Computed values

| Crystal | Symmetry | System | Functional | Remark | Result |
|---|---|---|---|---|---|
| homonuclear pair of neutral calcium atoms in isolation | - | lowest-energy electronic solution found, head-on encounter, energy as E_CM | scalar-relativistic Hartree-Fock | not checked against measurements | distance of closest approach (at 1000 eV) 0.4795 Å; distance of closest approach (at 3000 eV) 0.3127 Å |
| β-silicon nitride | P6_3/m, #176 | gold interstitial (Au_i) | HSE06 | - | distance from the Au atom to its nearest neighbour, N (charge +1) 2.36 Å; distance from the Au atom to its nearest neighbour, N (charge 0) 2.53 Å; distance from the Au atom to its nearest neighbour, Si (charge -1) 2.62 Å |
| titanium nitride (TiN) | Fm-3m, #225 | Fe impurity, chemical potentials bounded by the elemental phases or spontaneous vacancy formation, competing compounds not considered | RPBE on r2SCAN geometries | not checked against measurements | equilibrium activation energy of diffusion as an interstitial, from its most stable site (Ti-rich) 4.35 eV; equilibrium activation energy of diffusion as an interstitial, from its most stable site (N-rich) 6.11 eV |
| gaseous TiCl4(NCMe)⁺ | - | doublet, cation of: (acetonitrile)tetrachlorotitanium | ωB97X-D3(BJ) | - | highest Hirshfeld spin population on one Cl atom 0.50; Hirshfeld spin population on the acetonitrile ligand 0.00 |